silanol-terminated SiO<sub>2</sub>(101) in the α-cristobalite structure, α<sub>OH</sub> = 4.9 OH/nm² (single silanols only), reaction Fe(CO)5 → Fe(CO)4* + CO (neutral ligand's displacement), surface cell area 1.63 nm²; r²SCAN+rVV10; r(Fe-O), bond formed, in the product geometry 2.13 Å